Formula  Space group  Theory  Remark  Energy difference ΔE with respect to the P3121 phase [meV per atom]
SiO2  P6222  non-SCC DFTB (tight binding)  -  3.51
trigonal Se  -  PBEsol  doubtful: it includes the strain energy of another functional's geometry  -0.02
cinnabar HgTe  -  PET-OMAD-S (machine-learned potential)  -  -0.09
TiO2  P6222  PBEsol+U  -  0.00